Simulation summary

trigonal CrMnCsF$_{6}$ [#149] | PBEsol+DMFT | largest lasting moment of a d shell in the paramagnet: 4.913 μB | largest instantaneous moment of a d shell: 4.921 μB
trigonal TlRuTeO$_{6}$ [#149] | PBEsol+DMFT | largest lasting moment of a d shell in the paramagnet: 0.896 μB | largest instantaneous moment of a d shell: 1.668 μB